Computed values

| Crystal | Method | Threshold voltage (Vt) [V] | log₁₀ of the leakage current density through the gate stack [A/cm²] | Channel charge density [10¹²/cm²] | Effective work function [eV] | Interface separation work (W<sub>sep</sub>) [J/m²] |
|---|---|---|---|---|---|---|
| TiC on 2.1 nm HfO2 and 0.5 nm SiO2, oxygen plane with 3 N | LDA | -0.140 | -2.14 | 15.4 | 4.06 | 7.62 |